electron attachment to an isolated SeH(SH) molecule with dissociation into neutral SeH and the SH⁻ anion / PBE0-D3(BJ)//ωB97X-D3(BJ) (remark: not checked against measurements) / thermochemical threshold energy at 0 K 0.21 eV
4H-SiC, point defect W$_\text{Si}$, 4H polytype, charge -1, spin 3/2, on the hexagonal site of Si, about C3v symmetry, nucleus: C with 3 Si at 1.85 to 1.86 Å and 1 W at 2.03 Å, 2.03 Å from the atom with the most spin, mean of 3 alike / PBEsol on HSE06 geometries (remark: a mean over unlike nuclei or directions) / isotropic ¹³C hyperfine coupling a -7.51 MHz / axial ¹³C hyperfine coupling b (A∥ = a + 2b) 0.53 MHz / net spin on the atom (in its Voronoi cell) 0.083 electrons